Computed values

We ran DFT (r2SCAN) on TaIrRhAl (space group #119) and found that its DOS near E_F (about ±0.2 eV) is 0.285 states/eV per atom, its average Fermi velocity is 3.736 10⁵ m/s, its direction-averaged Drude plasma frequency is 3.031 eV, its bare in-plane plasma frequency ω_p,ab is 2.147 eV, its c-axis Drude plasma frequency is 4.283 eV and its directionally averaged resistivity–mean free path product is 30.59 10⁻¹⁶ Ω m².